Computed values

[r2SCAN+rVV10//rev-vdW-DF2] reaction Rh(CH2CHCHCH2)(Cp)* → Rh(CH2CHCCH2)(Cp)* + H* on Rh(111) precovered with 12.7 H per nm², 1.57 nm² cell (remark: the same calculation in rev-vdW-DF2 missed its lab check on clean surfaces' barriers; an adsorbate's ring lies on the surface, and has nearly left its metal; an adsorbed state may be short-lived; the barrier may be too high, as the path starts above the reactants' lowest state; the slab's lower magnetic state isn't used): E_TS − E_IS, with the adsorbed reactant as initial state = 1.65 eV
[r2SCAN+rVV10//rev-vdW-DF2] the reaction Si2H6* → 2 SiH3* on Ni/Si-terminated NiSi(111) precovered with 6.9 Cl per nm², 1.16 nm² cell (remark: the same calculation in rev-vdW-DF2 missed its lab check on clean surfaces' barriers; the surface itself rearranges; the layer rearranges into a higher form than its reference, and a lower one may exist; only an estimate, as no saddle converged): E_TS − E_IS, with the adsorbed reactant as initial state = 1.03 eV, reverse E_a relative to isolated adsorbed products = 1.85 eV, transition-state energy referenced to the vapour-phase reactant = 0.50 eV
[rev-vdW-DF2] the reaction SiCl4* → SiCl3* + Cl* on Si-terminated Mo3Si(110) precovered with 4.4 Cl per nm², 1.35 nm² cell (remark: this method missed its lab check on clean surfaces' barriers; DFT didn't follow the whole path): E_TS − E_IS, with the adsorbed reactant as initial state = 0.24 eV, reverse E_a relative to isolated adsorbed products = 1.57 eV
[rev-vdW-DF2] WO(C6H6)* → WO* + C6H6* on W(110) (remark: this method missed its lab check; an adsorbate's ring lies on the surface, and has nearly left its metal): E_TS − E_IS, with the adsorbed reactant as initial state = 0.91 eV
[RPBE//rev-vdW-DF2] reaction HfCp2Cl2* → HfCp2Cl* + Cl* on Hf/N-terminated HfN(100) (remark: the saddle has no imaginary mode on a rigid slab): E_TS − E_IS, with the adsorbed reactant as initial state = 0.79 eV, transition-state energy referenced to the vapour-phase reactant = 0.19 eV
[RPBE//rev-vdW-DF2] Co(CH2CHCH2)(CO)3* → Co(CH2CHCH2)(CO)2* + CO* on Co(0001) (remark: a ligand is bound by another atom than usual; it probably has a faster way to split; the saddle is mainly another motion than the bond's breaking): E_TS − E_IS, with the adsorbed reactant as initial state = 0.13 eV
[optB88-vdW//rev-vdW-DF2] reaction Co(acac)* → Co(CH3C(O)CC(CH3)O)* + H* on Co/Si-terminated CoSi2(110), acac: acetylacetonate (remark: the same calculation in rev-vdW-DF2 missed its lab check; the surface itself rearranges; DFT didn't follow the whole path): E_TS − E_IS, with the adsorbed reactant as initial state = 0.70 eV
[optB88-vdW//rev-vdW-DF2] reaction Al(N(CH3)2)2(Me-amd)* → Al(N(CH3)2)(Me-amd)* + N(CH3)2* on Al/Cu-terminated η2-CuAl(001) (axes b < c < a), Me-amd: N,N'-dimethylacetamidinate (remark: the same calculation in rev-vdW-DF2 missed its lab check; the barrier may be too low, as DFT didn't follow the whole path): E_TS − E_IS, with the adsorbed reactant as initial state = 0.90 eV, transition-state energy referenced to the vapour-phase reactant = -2.28 eV
[optB88-vdW//rev-vdW-DF2] elementary step CH2CH* + * → CH2C* + H* on Ni2Al3(10-11) with Al termination (remark: the same calculation in rev-vdW-DF2 missed its lab check): E_TS − E_IS, with the adsorbed reactant as initial state = 0.75 eV
[RPBE//rev-vdW-DF2] reaction Ni(iPr-amd)2* → Ni(iPr-amd)* + iPr-amd* on Al/Ni-terminated NiAl(110) precovered with 8.5 H per nm², 1.64 nm² cell, iPr-amd: N,N'-diisopropylacetamidinate (remark: the barrier may be far too high, as the path may not begin at the reactant's lowest pose; the surface itself rearranges; DFT didn't follow the whole path; the reactant is unbound in this method, so this means little): E_TS − E_IS, with the adsorbed reactant as initial state = 0.27 eV
[rev-vdW-DF2] SiH2I2* → SiHI2* + H* on Co-precovered Co/Si-terminated CoSi(100) (20.5 Co/nm²), 1.17 nm² cell (remark: this method missed its lab check on clean surfaces' barriers; an adsorbed state may be short-lived; it may split as it lands; the saddle is mainly another motion than the bond's breaking; further bonds break past the saddle): E_TS − E_IS, with the adsorbed reactant as initial state = 0.07 eV
[RPBE//rev-vdW-DF2] (CH3)3CNH2(ads) → CH3C(CH2)(CH3)NH2(ads) + H(ads) on acetylacetonate-covered Ru(0001) (2.5 ligands/nm²), 1.59 nm² cell, acac: acetylacetonate (remark: the reactant is unbound in this method, so this means little): E_TS − E_IS, with the adsorbed reactant as initial state = 0.21 eV